Computed values

SiPb [P6_3mc] | r2SCAN | computed VBM–CBM gap: 0.0 eV
SD-Li2PNO2 | HSE06@PBE | computed VBM–CBM gap: 7.4 eV